Computed values

* Mg2MnCl6 (space group C2/m), sheet, 2 layers: r2SCAN+rVV10 mean distance to the nearest neighbour 2.504 Å, height between the outermost atoms 8.620 Å, mean spacing of the layers 5.845 Å
* Heusler ZrNi₂Ga(110) (space group No. 225), 8.5 Å thick film: DFT-r2SCAN mean distance to the nearest neighbour 2.520 Å, distance between the film's outermost nuclei 6.815 Å, shortest distance between two atoms 2.511 Å
* trigonal LiYCu₂P₂(101̄0) (space group No. 164), 6.8 Å thick film: DFT-r2SCAN mean distance to the nearest neighbour 2.343 Å, distance between the film's outermost nuclei 5.530 Å, shortest distance between two atoms 2.192 Å
* monoclinic FePdSb₄(010) (space group No. 14), 9.5 Å thick film: DFT-r2SCAN mean distance to the nearest neighbour 2.538 Å, distance between the film's outermost nuclei 7.591 Å, shortest distance between two atoms 2.436 Å
* tetragonal ScHfAu₄(110) (space group No. 123), 5.0 Å thick film: DFT-r2SCAN mean distance to the nearest neighbour 2.823 Å, distance between the film's outermost nuclei 2.681 Å, shortest distance between two atoms 2.778 Å
* hcp cobalt metal(0001) (space group No. 194), 13.9 Å thick film: DFT-PBEsol mean distance to the nearest neighbour 2.405 Å, distance between the film's outermost nuclei 11.81 Å, shortest distance between two atoms 2.390 Å
* monoclinic BiSb₃S₃Te₃ (space group No. 6), ultrathin sheet, 2-layer: HSE06+D3 mean distance to the nearest neighbour 2.674 Å, height between the outermost atoms 17.96 Å, mean spacing of the layers 10.24 Å
* FeCu2Al4 (space group I4/mmm), (101) surface, 3.8 Å film: DFT-r2SCAN mean distance to the nearest neighbour 2.438 Å, distance between the film's outermost nuclei 2.616 Å, shortest distance between two atoms 2.420 Å
* MnCo3 (space group P-6m2), (11-20) surface, 6.1 Å film: DFT-PBEsol mean distance to the nearest neighbour 2.356 Å, distance between the film's outermost nuclei 5.720 Å, shortest distance between two atoms 2.310 Å
* hexagonal Zr₃Rh₂NiGa₃(101̄0) (space group No. 189), 6.2 Å thick film: DFT-r2SCAN mean distance to the nearest neighbour 2.574 Å, distance between the film's outermost nuclei 4.518 Å, shortest distance between two atoms 2.453 Å
* monoclinic Ba₂ZnSn(010) (space group No. 11), 14.4 Å thick film: DFT-r2SCAN mean distance to the nearest neighbour 3.150 Å, distance between the film's outermost nuclei 12.26 Å, shortest distance between two atoms 2.800 Å
* hexagonal ZrNiGa(101̄0) (space group No. 189), 11.8 Å thick film: DFT-r2SCAN mean distance to the nearest neighbour 2.546 Å, distance between the film's outermost nuclei 10.42 Å, shortest distance between two atoms 2.458 Å